## Ga₂PtNi₃Sc₂ in P3m1, #156
DFT (r2SCAN) results
closest Ni–Ga contact distance: 2.45 angstrom
closest Pt–Ga contact distance: 2.54 angstrom
closest Sc–Ni contact distance: 2.60 angstrom

## InYbEuS₄ in Pnma, #62
r²SCAN+rVV10 results
closest In–S contact distance: 2.42 angstrom
closest Yb–S contact distance: 2.74 angstrom
closest Eu–S contact distance: 2.84 angstrom

## SnInAg₂Ba in Imm2, #44
DFT (r2SCAN) results
closest Ag–In contact distance: 2.79 angstrom
closest Ag–Sn contact distance: 2.79 angstrom
closest Ba–Sn contact distance: 3.65 angstrom

## SnCu₂Y₅ in I4/mcm, #140
DFT (r2SCAN) results
shortest Cu–Cu distance: 2.83 angstrom
closest Y–Cu contact distance: 2.92 angstrom
closest Y–Sn contact distance: 3.29 angstrom